DFT results

Formula	Space group	Case	Theory	Remark	Result
As7 Ga8 Sb1	F4̄3m, no. 216	Cr incorporated on the Ga sublattice (Cr_Ga), Wyckoff 16e, x = 0.13, y = 0.13, z = 0.13	r²SCAN with HSE06 band edges	-	(-/0) thermodynamic transition level above the valence band edge 0.80 eV; (-/0) thermodynamic transition level below the conduction band edge 0.12 eV
zinc silicate-III (100)	-	Zn₂O₂-terminated, with O beneath	r2SCAN meta-GGA	-	energy of filled surface states above the top of the valence band 0.43 eV; isotropic surface stress f (tensile positive) -0.7 N/m
Fe0.267Co0.733Ti2S4	C2/m	random alloy	r2SCAN meta-GGA	-	V/N 16.5 Å³/atom
Co1 Fe1 Ga1 (001)	I4mm, no. 107	Fe-terminated, with Co beneath and, on the other side, Ga-terminated, with Co beneath	r2SCAN meta-GGA	-	mean surface energy γ 1.80 J m-2; mean tensile surface stress averaged over in-plane directions 1.3 N/m
Be1 Se2 Zn1	I4̄2d, no. 122	vanadium incorporated on the Zn sublattice	r²SCAN with HSE06 band edges	-	luminescence band width at 300 K for capture of an electron by the defect with charge +1 0.34 eV
2H-aluminum nitride	-	O-vacancy pair (O_N–v_N)	r2SCAN meta-GGA	O_N–v_N(+4) may not be converged	metastable (3+/4+) thermodynamic transition level above the valence band edge -0.14 eV
SrAl₁₂O₁₉ (strontium hexaaluminate)	P6₃/mmc, no. 194	(101̄3) face, terminated by Al (out of 3 Al), with a half-occupied layer of O and Al₃O₄ beneath, from the bulk band edges	r2SCAN meta-GGA	-	E_vac − E_VBM 6.50 eV
MgO (magnesium oxide)	Fm3̄m, no. 225	Li-Sc pair (Li_Mg–Sc_Mg)	PBE0	-	(0/+) thermodynamic transition level above the valence band edge 0.38 eV